Calculations on cubic KNaO$_3$Pb$_2$ [P2$_1$3, #198] with r2SCAN yield a formation energy of -1.38 eV/atom.